* K$_{2}$O$_{9}$Ti$_{4}$ (C2/m, no. 12): HSE06 Young's modulus E from the HSE06 hybrid functional 88 GPa, shear modulus calculated with the HSE06 hybrid functional 34 GPa, bulk modulus calculated with the HSE06 hybrid functional 74 GPa, acoustic impedance 20.22 MRayl